Computed values

We ran GGA-PBEsol on InGa4As4P in Imm2 and found that its formation enthalpy is -0.29 eV per atom.